Simulation summary

| formula | space group | case | functional | remark | result |
|---|---|---|---|---|---|
| Ca-Au-Bi compound CaAuBi2 | No. 129 | (100) slab, film thickness 11.7 Å | DFT-LDA | doubtful: it includes the strain energy of another functional's geometry | surface energy per unit area 0.7 J m⁻² |
| silver zinc vanadium oxide AgZnVO4 | - | (100)-oriented film, thickness: approx. 8 Å | OFR2 | - | IP 6.7 eV |
| scandium platinum telluride Sc6PtTe2 | No. 157 | - | r²SCAN | - | unit-cell edge length a 7.793 angstrom; length of lattice vector c 3.802 angstrom |
| Ti7Nb3Ga3Sb3 | P-62m | neutral Ti vacancy (8-fold site), 32-atom cell, from the pure elements | r²SCAN | - | defect formation energy 1.8 eV |
| Rh-Pb compound RhPb2 | No. 140 | - | LAK | - | density of states within about 0.4 eV of the Fermi energy 0.540 states/eV per atom |
| ZnNi2Se4 | I41/amd | Ga substituting for Zn, 1 in 4 | GGA-PBEsol | - | energy of substitution -0.1 eV |
| AlSiP3 | Pnma | (100) surface, 5.9 Å film | WC | doubtful: it includes the strain energy of another functional's geometry | surface energy per unit area 0.6 J m⁻² |
| MAX-phase GaTi2N | - | Ta incorporated on the Ti sublattice (TaTi), substitution level 1/16 | HSE | - | density of states within about 0.4 eV of the Fermi energy 0.306 states/eV per atom |